Computed values

Compound  Symmetry  Functional  Remark  Formation energy [eV per atom]
Cs₂KRbCa₄Sb₄  I4mm  DFT-PBEsol  -  -0.81
AuGeAs2  C2/m  DFT-PBEsol  -  0.01
MgIn2GeO6  R3  RPA@r²SCAN  -  -2.10
Li9NSe3  Pm-3m  DFT (LDA)  doubtful: it includes the strain energy of another functional's geometry  -1.15
Li₂RuIn  F4̄3m  SevenNet-l3i5 (machine-learned potential)  -  -0.04
Sb₃O₄I  P4/mmm  DFT-HSE06  doubtful: it includes the strain energy of another functional's geometry  -0.94
Ca2CuPt3  R-3m  DFT-r2SCAN  -  -0.89
HfRuRhGa  F4̄3m  DFT-HSE06  -  -1.07
Li₂SnGeTe₄  Fmm2  optB88-vdW  -  -0.46
Au₂AgAl  Cmmm  DFT-PBEsol  -  -0.23
As₂Te₅  Fdd2  DFT-HSE06  doubtful: it relaxed to a cell whose proportions differ from the given one's by over 8%  0.03
zinc aluminum selenide (ZnAl₂Se₄)  I4̄2m  DFT-PBEsol  -  -0.79